DFT results

formula	space group	case	method	remark	κL along a in a single 100 nm grain [W/mK]	single-grain lattice thermal conductivity κl (b axis, 100 nm grain) [W/mK]	κL along c in a single 100 nm grain [W/mK]
MgTa2O6 (magnesium tantalum oxide)	P321	temp. 600 K	DFT (r2SCAN)	-	2.5	2.5	3.5
KLi4NbO5 (potassium lithium niobium oxide)	P-1	temp. 600 K	DFT (r2SCAN)	-	1.9	1.5	1.4
Mg2MnO4	P4122	at 600 K	r²SCAN+U	-	7.1	7.1	7.6
B2CS	I-42d	temp. 300 K	DFT (r2SCAN)	-	53	53	50
Ca3RuO6 (calcium ruthenium oxide)	R-3	temp. 600 K	DFT (r2SCAN)	metallic, and in good metals electrons carry most of the heat; the lattice part leaves out scattering by electrons, so may be too high	2.8	2.8	2.3
LaMg2NbN4 (lanthanum magnesium niobium nitride)	Pmn2_1	temp. 300 K	DFT (r2SCAN)	-	6.0	2.8	4.6
BaAl2SiS6	P1	at 300 K	DFT (r2SCAN)	-	1.0	1.1	0.95
GeSbSe	Pnna	at 600 K	r²SCAN+rVV10	-	0.84	1.0	0.20
RbLaW2O8 (rubidium lanthanum tungsten oxide)	C2/m	temp. 300 K	DFT (r2SCAN)	-	1.8	1.8	1.9
Cu2MnAlTe4 (copper manganese aluminum telluride)	I-42m	temp. 300 K	r²SCAN+rVV10	metallic, and in good metals electrons carry most of the heat; the lattice part leaves out scattering by electrons, so may be too high	3.5	3.5	3.3
Sm2SiO4Se	Pbcm	at 600 K	DFT (r2SCAN)	-	1.2	1.7	1.2
BeSiSb2	I-42d	at 300 K	r²SCAN+rVV10	-	20	20	18